Calculations on SrBaCdPbTe₄ (P-1) with SevenNet-l3i5 (machine-learned potential) yield a highest zone-centre vibration of the computed cell of 131.6 cm⁻¹.
With SevenNet-0 (machine-learned potential), we obtain for LuCuO₃ (R-3c) a highest zone-centre vibration of the computed cell of 574.4 cm⁻¹.
With PBEsol, we obtain for Mg₂AgGaSeS₃ (Cm) a highest zone-centre vibration of the computed cell of 352.2 cm⁻¹, a median energy of the optical transitions of 5.916 eV and an energy of mixing from Mg2AgGaS4 and Mg2AgGaSe4 in the I-42m structure of 3.396 meV/atom.
Calculations on Ba₄Mg₃ZnGe₄ (Imm2) with SevenNet-0 (machine-learned potential) yield a highest zone-centre vibration of the computed cell of 231.5 cm⁻¹ and an energy of mixing from BaZnGe and BaMgGe in the P63/mmc structure of 2.993 meV/atom.
Calculations on Li₄LaSb₃O₈ (I4mm) with SevenNet-0 (machine-learned potential) yield a highest zone-centre vibration of the computed cell of 727.7 cm⁻¹.
Calculations on HfZr₃V₄C₆N₂ (Pm) with PBEsol yield a highest zone-centre vibration of the computed cell of 690.7 cm⁻¹.
Calculations on GdY3Cu2O8 (Amm2) with MACE-MPA-0 (machine-learned potential) yield a highest zone-centre vibration of the computed cell of 563.4 cm⁻¹.
With SevenNet-l3i5 (machine-learned potential), we obtain for Cd₂Zn₈Se₇STe₂ (C2) a highest zone-centre vibration of the computed cell of 269.0 cm⁻¹ and an energy of mixing from CdZn4Se4Te and CdZn4S4Te in the Imm2 structure of 2.397 meV/atom.
With PBEsol, we obtain for Sc₄MgCdS₈ (F-43m) a highest zone-centre vibration of the computed cell of 371.2 cm⁻¹ and an energy of mixing from Sc2CdS4 and Sc2MgS4 in the Fd-3m structure of 0.536 meV/atom.
With PET-OMat-S (machine-learned potential), we obtain for Na₂PuCl₆ (C2/m) a highest zone-centre vibration of the computed cell of 281.3 cm⁻¹.
With SevenNet-l3i5 (machine-learned potential), we obtain for YIn5O9 (Cm) a highest zone-centre vibration of the computed cell of 597.5 cm⁻¹.
With PBEsol, we obtain for MgZnSiGeO₆ (Cm) a highest zone-centre vibration of the computed cell of 749.8 cm⁻¹.
Calculations on BeZn₃S₄ (P-43m) with AM05+U yield a highest zone-centre vibration of the computed cell of 507.6 cm⁻¹, a Poisson's ratio (Hill average) of 0.274, a longitudinal speed of sound in a polycrystal of 5.897 km/s, a transverse speed of sound in a polycrystal of 3.288 km/s and an elastic Debye temperature of 420.9 K.
Calculations on Mg3ScAlSiO8 (Cm) with rigid-ion Morse (force field) yield a highest zone-centre vibration of the computed cell of 915.0 cm⁻¹.
Calculations on Sn₃PbSSe₂Te (I4/mmm) with PBEsol yield a highest zone-centre vibration of the computed cell of 192.2 cm⁻¹.
With PET-MAD-S 1.6 (machine-learned potential), we obtain for GeSnC₃ (Imm2) a highest zone-centre vibration of the computed cell of 972.5 cm⁻¹.
With PET-OMat-S (machine-learned potential), we obtain for Ag₄Ga₄TeSSe₆ (P1) a highest zone-centre vibration of the computed cell of 343.3 cm⁻¹.
With MACE-MPA-0 (machine-learned potential), we obtain for Cu3InP2O8 (C2/m) a highest zone-centre vibration of the computed cell of 1068 cm⁻¹.
With PET-OMat-S+D3(BJ) (machine-learned potential), we obtain for Rb2TiBr4Cl2 (I4/mmm) a highest zone-centre vibration of the computed cell of 334.6 cm⁻¹ and an energy of mixing from Rb2TiBr6 and Rb2TiCl6 in the Fm-3m structure of 2.226 meV/atom.
With PBEsol, we obtain for K₃ScH₄F₂ (P-1) a highest zone-centre vibration of the computed cell of 1307 cm⁻¹.
With PET-MAD-S 1.6 (machine-learned potential), we obtain for SrCaPb₄Sn₂Te₈ (I4/mmm) a highest zone-centre vibration of the computed cell of 152.8 cm⁻¹ and an energy of mixing from SrPb2SnTe4 and CaPb2SnTe4 in the P4/mmm structure of 0.533 meV/atom.
Calculations on KTlInTiCl₆ (R3) with r2SCAN yield a highest zone-centre vibration of the computed cell of 279.5 cm⁻¹, a largest spin moment on one atom of 0.875 μB and an energy of mixing from Tl2InTiCl6 and K2InTiCl6 in the R-3 structure of 0.515 meV/atom.
With PET-OMAD-S (machine-learned potential), we obtain for Cd₅Pb₃Sn₂Se₄Te₆ (C2) a highest zone-centre vibration of the computed cell of 139.7 cm⁻¹.
With rigid-ion Morse (force field), we obtain for SrCa3Sn2O8 (Amm2) a highest zone-centre vibration of the computed cell of 924.3 cm⁻¹.